First-principles data

At the rev-vdW-DF2//r2SCAN+rVV10 level, the reaction O-[C3H9Si]* + AlMe2(OiPr) → O-AlMe(OiPr)* + [C3H9Si]Me (AlMe2(OiPr) = isopropoxodimethylaluminium) at a full inhibitor layer of (dimethylamino)trimethylsilane (bound by SiMe3(NMe2) + H* → SiC3H9* + C2H7N; 2.8 per nm²), less one molecule per cell, on non-crystalline SiO$_{2}$ with 4.1 surface OH groups per square nanometer (1.45 nm² cell) (remark: not checked against measurements; one patch of a glass that a learned potential made; the slab has a lower form) shows a transition-state energy (relative to the separated reactants) of 0.78 eV, an activation barrier (from the adsorbed state) of 1.69 eV, a reaction energy (from the separated reactants to the adsorbed products) of -1.12 eV and a reaction energy (from the separated reactants to the separated products) of -1.18 eV.